Calculated properties

r2SCAN+rVV10 run on amorphous Si89Y11 oxide (remark: a learned potential made the glass; the cells have voids) finished: minimum thermal conductivity κ_min at room temperature from the Cahill model = 0.92 W/m-K, Cahill-Pohl minimum thermal conductivity at high temperature = 1.0 W/m-K, longitudinal wave velocity = 5.07 km s⁻¹, transverse acoustic velocity = 3.07 km s⁻¹
r2SCAN+rVV10 run on non-crystalline Al2O3–MgO (61.3 mol% Al2O3, 38.7 mol% MgO) (remark: a learned potential made the glass) finished: minimum thermal conductivity κ_min at room temperature from the Cahill model = 1.4 W/m-K, Cahill-Pohl minimum thermal conductivity at high temperature = 1.8 W/m-K, longitudinal wave velocity = 7.72 km s⁻¹, transverse acoustic velocity = 4.23 km s⁻¹